## rhombohedral Ni3Pt in R-3m, no. 166, +1.5% shear strain between [1-100] and [0001]
HISS results
remark: doubtful: the cell isn't fully relaxed
net magnetic moment μ: 0.8 μB/atom
expt.: unstrained Ni0.75Pt0.25 (alloy): saturation moment per atom = 0.44 μB

## Mn2AlIn3 in Fmmm
AM05 results
net magnetic moment μ: 0.7 μB/atom

## AlB2-type MnB2 in P6/mmm, no. 191, +2.25% shear strain between [0001] and [11-20]
HSE results
net magnetic moment μ: 0.0 μB/atom
expt.: unstrained MnB2 (AlB2 type, P6/mmm): saturation moment per atom = 0.0633 μB

## orthorhombic Co2BaSb2 in Fmmm, no. 69
GGA-PBEsol results
net magnetic moment μ: 0.4 μB/atom